Simulation summary

CCSD(T)//ωB97X-D3(BJ) predicts that the gas-phase dissociative electron attachment e⁻ + ScH(OMe)2 → Sc(OMe)2⁻ + H (remark: not checked against measurements) has a 0 K thermochemical limit for the reaction of 2.28 eV. B2GP-PLYP-D3(BJ)//ωB97X-D3(BJ) gives the gas-phase ion-pair formation e⁻ + BH3(thf) → BH2(thf)⁺ + H⁻ + e⁻ (thf: tetrahydrofuran) (remark: not checked against measurements) a 0 K thermochemical limit for the reaction of 8.30 eV. ωB97M-V//ωB97X-D3(BJ) predicts that the gas-phase dissociative ionization e⁻ + ZnCl(OiPr) → Zn(OiPr) + Cl⁺ + 2 e⁻ (remark: not checked against measurements) has a 0 K thermochemical limit for the reaction of 17.49 eV. ωB97M-V//ωB97X-D3(BJ) gives the gas-phase dissociative ionization e⁻ + Mo(PhEt)(CO)2 → Mo(PhEt)(CO) + CO⁺ + 2 e⁻ (PhEt: ethylbenzene) (remark: not checked against measurements) a 0 K thermochemical limit for the reaction of 16.09 eV. PBE0-D3(BJ)//ωB97X-D3(BJ) predicts that the gas-phase dissociative electron attachment e⁻ + OsI2 → OsI + I⁻ (remark: not checked against measurements; includes a large, rough spin-orbit shift) has a 0 K thermochemical limit for the reaction of 0.10 eV. r2SCAN-D4//ωB97X-D3(BJ) gives the gas-phase dissociative electron attachment e⁻ + Zn(CH2tBu)Cl → Zn(CH2tBu)⁻ + Cl (remark: not checked against measurements) a 0 K thermochemical limit for the reaction of 3.89 eV. CCSD(T)//ωB97X-D3(BJ) predicts that dissociative electron attachment to gas-phase ClO₂F yielding ClOF⁻ + O (remark: not checked against measurements) has a 0 K thermochemical limit for the reaction of 0.03 eV. ωB97M-V//ωB97X-D3(BJ) gives the polar dissociation of an isolated Ir(O)H molecule to IrH⁺ and O⁻ by electron impact (remark: not checked against measurements) a 0 K thermochemical limit for the reaction of 11.83 eV.